DFT results

cubic indium sesquioxide, substitutional N on the O site, q = +2, S = 1/2, approximately C1 symmetry
functional: r2SCAN on HSE06 geometries
N↑ − N↓ summed over all In atoms: 0.01 electrons
N↑ − N↓ summed over all N atoms: 0.63 electrons
N↑ − N↓ summed over all O atoms: 0.36 electrons